Simulation summary

Formula  Symmetry  Case  Method  Vacancy-induced change in total magnetic moment [Bohr magnetons]
ScAsS  Pnma  neutral Sc vacancy  r2SCAN meta-GGA  0.00
CuRh2O4  I41/amd  neutral O vacancy  r2SCAN meta-GGA  -0.05